DFT results

According to r²SCAN, an O atom (bonded to 1 In, 1 Ga and 1 Zn; 3.09 Å from the defect) at an O vacancy holding two H (charge +2; as one H on metal and a hydroxyl; the missing O was bonded to 2 In and 1 Zn; nearest metals In at 2.0 Å, In at 2.3 Å, Zn at 2.7 Å, Ga at 3.4 Å and Ga at 3.6 Å) in am-InGaZnO<sub>4</sub> (remark: not checked against measurements; a learned potential made the glass; the structure isn't a minimum in HSE06; without the cell's charged background, about 0.2 eV higher per unit of positive charge; with the core hole its sign may differ) has an initial-state O 1s core-level binding energy shift relative to the O average in the defect-free film of -0.15 eV and an initial-state contribution to the O 1s binding energy shift, referenced to the same atom with no defect present of 0.35 eV.